| Compound | Symmetry | Functional | Remark | Formation energy [eV/atom] |
|---|---|---|---|---|
| TiNbVN3 | C2/m | PBEsol | doubtful: it includes the strain energy of another functional's geometry | -1.45 |
| InGaAlP3 | P3m1 | PET-OMAD-S (machine-learned potential) | - | -0.36 |